Computed values

Within rSCAN, Mg2Hg4Se5S (Cm, no. 8) (remark: doubtful: it includes the strain energy of another functional's geometry) is found to have an energy of mixing ΔE_mix (reference states: MgHg2S3 and MgHg2Se3, both in space group Imm2) of -2.947 meV atom⁻¹.